PBEsol ΔSCF on r2SCAN+rVV10 geometries gives a surface Hf atom (bonded to 6 O, and to Cl of the adsorbate; 2.0 Å below the adsorbate-free surface's top heavy atom; one of 3 alike) beside the adsorbed product of the step O-H* + MoOCl4 → O-MoOCl3* + HCl on hydroxylated (-111) surface of monoclinic HfO2 with 2.3 terminal and 2.3 bridging OH groups per nm² (coverage = 0.76/nm2) (remark: its lab check passed, but had no case like this; its calibration, in a metal, may not carry over; the product may have lower forms; less sure for a transition metal in a compound) a binding energy Eb of the hafnium 4f7/2 level with respect to the vacuum level of the surface without adsorbates (calibrated to one measured line) of 21.17 eV.